Calculated properties

## lithium niobium selenide LiNbSe3 (R-3c, rhombohedral), under an applied pressure of 4 GPa
LAK results
computed electronic band gap: 0.00 eV

## ordered PbHf0.5Ti0.5O3 (P4mm, tetragonal), (100)-plane biaxial strain: +0.75%
PBEsol+U results
computed smallest valence-to-conduction band gap at the same k-point: 2.779 eV

## ordered Ge0.5Si0.5O2 (F-43m, cubic)
LDA results
atomic volume: 18.3 A^3/atom

## ordered ScIn0.5Ga0.5O3 (R3, rhombohedral), -1.5% uniaxial strain parallel to [1-100]
r2SCAN results
a-axis length: 5.236 Å
c-axis lattice parameter: 14.23 Å
ρ: 5.406 g/cm³
average nearest-neighbor distance: 2.015 Å
shortest Ga–X distance (X in the first shell): 1.950 Å
longest Ga bond length in the first coordination shell: 2.100 Å